Ni2SeO in Fmmm by PET-MAD-S 1.6 (machine-learned potential) (remark: doubtful: the cell and its end members may not have kept one structure) → ΔE_mix vs. P42/mmc NiO and P42/mmc NiSe 311.4 meV per atom